Computed values

| formula | space group | case | theory | energy relative to the unstrained structure [meV atom⁻¹] | uniaxial stress (tension positive) [GPa] |
|---|---|---|---|---|---|
| CsO | Cmce | under uniaxial strain of +2.25% in the [010] direction, other dimensions fixed | r²SCAN | 1.660 | 0.882 |